First-principles data

Co7Ni (Fm-3m)
functional: SevenNet-0 (machine-learned potential)
incompressibility: 150 GPa

SrAg2S2 (I4/mmm)
functional: DFT (PBEsol)
incompressibility: 69 GPa